DFT results

monoclinic Ca₁₅NiIr₄O₂₄ (space group P2) | r2SCAN+U | shear elastic modulus 46.1 GPa | Young's modulus 123 GPa | Poisson ratio 0.33 | ρ 5.45 g cm⁻³ | bulk modulus under hydrostatic loading 119 GPa | universal anisotropy index A^U 1.7